formula, space group, case, functional, remark, result
Co1 K2 O4 Ti1, Pmm2, at 8 GPa, PBEsol, -, first-shell K bond distance (max.) 2.969 Å; relative volume variation -6.693 %
KLuAg8Sb4, C2/m, at 4.5 GPa, PBE, -, first-shell K bond distance (max.) 3.822 Å; relative volume variation -7.096 %
Hf1 K2 Mg1 O4, C2/m, +1% uniaxial strain along [001], PBEsol, -, first-shell K bond distance (max.) 2.702 Å; average lateral strain -0.206 %
K2 Se5 Sn2, C2/c, at 1.5 GPa, r2SCAN, -, first-shell K bond distance (max.) 4.174 Å; relative volume variation -5.680 %
Cl5 K4 Na1, C2/m, -2% biaxial strain in the (001) plane, PBE, -, first-shell K bond distance (max.) 3.228 Å; strain perpendicular to the (001) plane 1.470 %
Cl3 Fe1 K1, Pnma, -0.75% biaxial strain in the (010) plane, PBEsol, -, first-shell K bond distance (max.) 3.295 Å; strain perpendicular to the (010) plane 0.575 %
Cl3 K1 Na2, Immm, +1% uniaxial strain along [100], PBEsol, -, first-shell K bond distance (max.) 3.041 Å; average lateral strain -0.285 %
Dy2 K1 Rb1 S4, C2/m, -2% biaxial strain in the (001) plane, PBE, -, first-shell K bond distance (max.) 3.260 Å; strain perpendicular to the (001) plane 1.081 %
Bi1 K1 O6 Ru2, Imm2, -, r2SCAN, -, first-shell K bond distance (max.) 2.640 Å
K4P3Br3, Cm, -, PBE, doubtful, first-shell K bond distance (max.) 4.161 Å
Bi1 Hf2 K1 O6, Pmm2, at 5 GPa, PBEsol, -, first-shell K bond distance (max.) 3.510 Å; relative volume variation -3.100 %
Al1 K1 O6 Ru2, Imm2, +0.5% biaxial strain in the (001) plane, r2SCAN, -, first-shell K bond distance (max.) 2.562 Å; strain perpendicular to the (001) plane -0.430 %